formula	case	method	remark	stable charge with the Fermi level at the VBM of Si [e]	stable charge with the Fermi level at the CBM of Si [e]
interstitial H near the interface of Si3N4 on Si(111)	5.4 Å into the amorphous Si3N4 from interface 1, bonded to 1 N at charge +1, bonded to 1 Si at charge -1	HSE06	one site in one model; shallow levels aren't counted; its depth differs with its charge	1	-1
an O vacancy near the interface of Si4O5N2 on Si(001)	4.7 Å into the amorphous Si4O5N2 from interface 1, at a site bonded to 2 Si	HSE06	one site in one model; shallow levels aren't counted; the defect moves or rebonds away from this site; its rebonding leaves an atom further out short of a bond	1	0.00
substitutional N on the Si site near the Si(001) surface covered with SiO<sub>2</sub>	2.9 Å into the Si from interface 2, at a site bonded to 4 Si	TASK	one site in one model; shallow levels aren't counted	0.00	-1
interstitial hydrogen near the interfaces of a HfO<sub>2</sub>/SiO<sub>2</sub> bilayer dielectric on Si(001)	0.5 Å into amorphous SiO<sub>2</sub> from interface 4 (lower Si(001)/SiO<sub>2</sub> interface), bonded to 1 O at charge +1 and to 1 Si at charge -1	HISS	one site in one model; shallow levels aren't counted; its depth differs with its charge	1	-1
H interstitial close to the Si(001)/Al<sub>2</sub>O<sub>3</sub> interface	0.8 Å into amorphous Al<sub>2</sub>O<sub>3</sub> from interface 2 (lower Si(001)/Al<sub>2</sub>O<sub>3</sub> interface), bonded to 1 O at charge +1 and to 1 Si at charge -1	HSE06	one site in one model; shallow levels aren't counted; its depth differs with its charge	1	-1